triclinic Rb$_{2}$LuGaBr$_{3}$Cl$_{3}$ [P1] by DFT-PBEsol (remark: doubtful: the cell and its end members may not have kept one structure) => alloy formation enthalpy from the R-3 parent compounds Rb$_{2}$LuGaBr$_{6}$ and Rb$_{2}$LuGaCl$_{6}$ -2.893 meV/atom